Computed values

formula  case  method  remark  formation energy in charge state +1 [eV]  formation energy in charge state 0 [eV]  formation energy in charge state -1 [eV]
N_O in amorphous In-Ga-Zn-O (In:Ga:Zn = 3:1:1)  on O site, pre-defect bond distances to Zn/In/In = 1.91/2.02/2.03 Å, EC − EF = 0, w.r.t. ½N2 and ½O2  HSE06 (relaxed in HSE06)  a learned potential made the glass; not checked against measurements, and a related check on crystals missed; one site in one model  5.11  4.70  4.10